Simulation summary

Crystal  System  Functional  Remark  IR band intensity per simulation cell (sum over both field directions parallel to the surface) [km/mol]
hydroxylated (101) face of α-cristobalite SiO₂ with 4.9 OH nm⁻² present as single silanols  band of the bend of CH bonded to two C and Ru (mixed with the Si-O stretch of OH bonded to Ru and Si; the 5th highest in wavenumber of 5 such; 7 modes per cell) at the reacting site before the step O-Ru(C5H5)* + HCOOH → O-Ru(O2CH)* + CpH (earlier: RuCp2 binds at O-H and loses Cp as CpH), 1.6 nm² cell  PBEsol  not checked against measurements; rough, from few k-points  290